First-principles data

formula, space group, system, method, result
Ag3SO4F, P-43m, "(001) biaxial strain, ε = -1.2%", PBEsol+D3(BJ), calculated Eg^dir 1.677 eV
Zn5Cd3S6Te2, P3m1, "(0001) biaxial strain, ε = +0.8%", HSE, calculated Eg^dir 1.202 eV; E_strain 1.063 meV per atom; half-trace of the in-plane stress tensor (compression negative) 0.871 GPa
In5BiS2Te7, Cm, keeping the BiSb5S2Te7 lattice, r²SCAN+D3(BJ), calculated Eg^dir 0.659 eV
Cd4ZnSe5, I-4, -, WC, calculated Eg^dir 0.547 eV
Ga4SiC4, P63mc, +0.75% biaxial strain in the (0001) plane, r²SCAN, calculated Eg^dir 1.981 eV
cubic spinel cadmium indate, -, -, DD-r²SCANH, calculated Eg^dir 3.215 eV
Zn3S2Se, P63mc, -, HSE, calculated Eg^dir 2.850 eV
C2H7ClN4O5, P21/c, -, DD-RSH-CAM, calculated Eg^dir 9.537 eV
Ca4SSe3, R-3m, -, HSE, calculated Eg^dir 4.011 eV
C17H22B10, P-1, at 1 GPa, HSE06+D3, calculated Eg^dir 2.794 eV
C16H8N2, P-1, -, TASK, calculated Eg^dir 1.822 eV
AgYS2, C2/m, -, DD-RSH-CAM, calculated Eg^dir 3.413 eV